First-principles data

In the lab, bulk CdTe (F-43m) shows a band gap of 1.47 eV (300 K). HSE06@PBE predicts that zinc-blende CdTe (110) (11.4 Å thick layer) has a computed minimum direct energy gap of 2.008 eV.
LDA gives Cu₃TaSe₂S₂ [Cmm2] (remark: doubtful: it includes the strain energy of another functional's geometry) a heat of formation of -0.5 eV atom⁻¹.